rev-vdW-DF2 run on InMe3 adsorbed on Ir(111), with a quarter layer of O in fcc hollows (2×2), coverage 0.98 per nm², intact (remark: at best metastable, as a reacted form is lower in r2SCAN+rVV10) finished: closest bonding distance of adsorbate In to surface Ir = 3.17 Å